compound & symmetry & case & theory & remark & result \\
\hline
SiGe & F-43m & recoiling Si atom, bonded to 4 Ge, 144-atom cell at 0 K, kicked along [0.34 0.92 -1], 49° from pointing at a bonded neighbour, on a line that passes 1.0 Å from the Si atom 3.8 Å ahead, one trajectory after a recoil of 10.9 eV & DFT (r2SCAN) & not checked against measurements & potential energy over the perfect crystal's (at the trajectory's highest frame) 9.51 eV \\
Si (elemental silicon) & #227 & Si recoil, PKA coordinated by 4 Si, 144-atom supercell, 0 K, recoil direction [0.72 1 0.27], 24° from the direction to a bonded neighbor, impact parameter 1.0 Å with the Si atom 2.1 Å ahead, single trajectory, PKA energy 20.6 eV & r2SCAN molecular dynamics & - & potential energy over the perfect crystal's (at 3.82 fs) 1.75 eV; potential energy over the perfect crystal's (at 4.81 fs) 2.87 eV; potential energy over the perfect crystal's (at 8.03 fs) 7.53 eV; potential energy over the perfect crystal's (at 12.13 fs) 8.03 eV; potential energy over the perfect crystal's (at 16.86 fs) 5.27 eV; potential energy over the perfect crystal's (at 24.34 fs) 6.96 eV \\
MgO & Fm-3m & recoiling O atom, bonded to 6 Mg, 184-atom cell at 0 K, kicked along [0.2 -0.44 1], 26° from pointing at a bonded neighbour, on a line that passes 0.8 Å from the Mg atom 4.6 Å ahead, one trajectory after a recoil of 42.8 eV & HSE06 on r2SCAN geometries & not checked against measurements & potential energy over the perfect crystal's (at the trajectory's highest frame) 30.92 eV \\
SiC (carborundum) & #186 & C recoil, 4H polytype, on one of the polytype's inequivalent sites, bonded to 4 Si, 192-atom cell at 0 K, kicked about 3° off [11-20], 36° from pointing at a bonded neighbour, on a line that passes 0.2 Å from the C atom 3.1 Å ahead, one trajectory after a recoil of 20.6 eV & r2SCAN molecular dynamics & - & potential energy over the perfect crystal's (at 271.43 fs) 13.94 eV \\
Si3N4 (trisilicon tetranitride) & - & N recoil, one simulation in a 182-atom β-Si3N4 cell at 0 K, 56.3 eV transferred to an atom outside the threefold axes with 3 bonds to Si, momentum directed along [-0.03 -0.1 0.13 1], 60° from the direction of a bonded neighbour, Si atom at forward distance 3.4 Å and lateral offset 0.3 Å & PBEsol on r2SCAN geometries & not checked against measurements & potential energy over the perfect crystal's (at the trajectory's highest frame) 39.12 eV \\
Ge (germanium) & #227 & Ge recoil, E_PKA = 11.9 eV, single run, coordination 4 Ge, 144-atom box, 0 K, recoil angle ≈3° to [111] and 3° to a PKA-to-neighbor bond vector, impact parameter b = 0.1 Å for Ge 2.5 Å ahead & r2SCAN molecular dynamics & - & potential energy over the perfect crystal's (at 59.36 fs) 4.54 eV; potential energy over the perfect crystal's (at 89.69 fs) 8.16 eV; potential energy over the perfect crystal's (at 136.51 fs) 9.05 eV; potential energy over the perfect crystal's (at 204.01 fs) 9.04 eV; potential energy over the perfect crystal's (at 301.51 fs) 8.37 eV; potential energy over the perfect crystal's (at 444.01 fs) 8.18 eV \\